r²SCAN run on monoclinic RuGd2O5 (space group No. 14) finished: E_f = -2.75 eV per atom
r²SCAN run on monoclinic ZrSc3O6 (2 0 -1) surface (space group No. 11) finished: surface energy = 1.42 J/m2